Calculated properties

Compound, Case, Functional, Remark, Result
"hydroxylated anatase TiO2(001), with 4.7 terminal OH per nm²", "C atom (in C9H24N3Ti; bonded to 3 H and N; one of 3 alike) of the adsorbed product of the step O-H* + Ti(NEtMe)4 → O-Ti(NEtMe)3* + HNEtMe, coverage 0.78 per nm²", r2SCAN ΔSCF on r2SCAN+rVV10 geometries, "its lab check passed, but had no case like this; the real surface's full reconstruction is left out; the product may have lower forms", "C 1s core-level binding energy (CLBE, from the surface's pre-adsorption vacuum level, aligned to one measured peak) 290.43 eV"
β-Si₃N₄ (0001) facet functionalized with NH₂ at 6.0/nm² and NH at 6.0/nm², "C atom (in a molecule with no bond to the surface; bonded to H, C and 2 Co) of intact adsorbed dicobalt hexacarbonyl tert-butylacetylene, adsorbed at a surface density of 0.67 × 10¹⁴ per cm²", PBEsol ΔSCF on r2SCAN+rVV10 geometries, "its lab check passed, but had no case like this; less sure, as electrons probably drifted into a level that the hole pulls down", "C 1s core-level binding energy (CLBE, from the surface's pre-adsorption vacuum level, aligned to one measured peak) 289.18 eV"
bare Cu(100), "C atom (bonded to O and 2 C, and to Cu of the surface; one of 2 alike) of intact adsorbed acetylacetone (enol), coverage 0.99 per nm²", PBEsol ΔSCF on r2SCAN+rVV10 geometries, "its lab check passed, but had no case like this", "C 1s binding energy (referenced to the Fermi level, calibrated to one measured line) 285.21 eV"
fluorinated monoclinic HfO₂(-111) with a surface F density of 18.3 × 10¹⁴ cm⁻², "C atom (bonded to 3 H and N; C-N 1.46 Å; one of 2 alike) of intact adsorbed Hf(NEtMe)4, adsorbed at a surface density of 0.76 × 10¹⁴ per cm²", r2SCAN ΔSCF on r2SCAN+rVV10 geometries, "its lab check passed, but had no case like this; the surface is metastable, as it has a lower form; a bond of the surface opens", "C 1s core-level binding energy (CLBE, from the surface's pre-adsorption vacuum level, aligned to one measured peak) 291.16 eV"
α-cristobalite SiO₂ (101) with silanol number α_OH = 4.9 nm⁻² (single silanols), "C atom (in C2H5Cl3W; bonded to 3 H and C) of the adsorbed product of the step O-WCl4* + BEt3 → O-WEtCl3* + BEt2Cl (earlier: WCl5 binds at O-H and loses Cl as HCl), adsorbed at a surface density of 0.61 × 10¹⁴ per cm²", PBEsol ΔSCF on r2SCAN+rVV10 geometries, "its lab check passed, but had no case like this; the product may have lower forms", "C 1s core-level binding energy (CLBE, from the surface's pre-adsorption vacuum level, aligned to one measured peak) 290.19 eV"
"bare Si(111), with adatoms and rest atoms (2×2)", "C atom (bonded to 3 H and O) of intact adsorbed MeOH, coverage 0.65 per nm²", r2SCAN ΔSCF on r2SCAN+rVV10 geometries, "the real surface's full reconstruction is left out; less sure, as electrons probably drifted into a level that the hole pulls down", "C 1s core-level binding energy (CLBE, from the surface's pre-adsorption vacuum level, aligned to one measured peak) 292.56 eV"
"hydroxylated α-Al2O3(0001), with 15.3 bridging OH per nm²", "C atom (in C6H14AlO2; bonded to H, O and 2 C; one of 2 alike) of the adsorbed product of the step O-H* + Al(OiPr)3 → O-Al(OiPr)2* + iPrOH, coverage 0.73 per nm²", r2SCAN ΔSCF on r2SCAN+rVV10 geometries, "its lab check passed, but had no case like this; the product may have lower forms", "C 1s core-level binding energy (CLBE, from the surface's pre-adsorption vacuum level, aligned to one measured peak) 290.18 eV"
hydroxylated bixbyite Y₂O₃(111) surface with 3.1 bridging OH groups per nm², "C atom (in C2H5Zn; bonded to 2 H, C and Zn) of the adsorbed product of the step O-H* + ZnEt2 → O-ZnEt* + C2H6, adsorbed at a surface density of 0.52 × 10¹⁴ per cm²", r2SCAN ΔSCF on r2SCAN+rVV10 geometries, "its lab check passed, but had no case like this; the product may have lower forms", "C 1s core-level binding energy (CLBE, from the surface's pre-adsorption vacuum level, aligned to one measured peak) 288.04 eV"
bare Ru(0001), "C atom (bonded to 3 H and C; one of 2 alike) of intact adsorbed HNEt2, coverage 0.99 per nm²", PBEsol ΔSCF on r2SCAN+rVV10 geometries, "its lab check passed, but had no case like this", "C 1s binding energy (referenced to the Fermi level, calibrated to one measured line) 284.59 eV"
"hydroxylated monoclinic ZrO2(-111), with 4.5 bridging OH per nm²", "C atom (in C6H17HfN2O; bonded to 2 H, N and C; one of 2 alike) of the adsorbed product of the step O-Hf(NEtMe)3* + H2O → O-Hf(NEtMe)2(OH)* + HNEtMe (earlier: Hf(NEtMe)4 binds at O-H and loses NEtMe as HNEtMe), coverage 0.75 per nm²", PBEsol ΔSCF on r2SCAN+rVV10 geometries, "its lab check passed, but had no case like this; the product may have lower forms", "C 1s core-level binding energy (CLBE, from the surface's pre-adsorption vacuum level, aligned to one measured peak) 290.36 eV"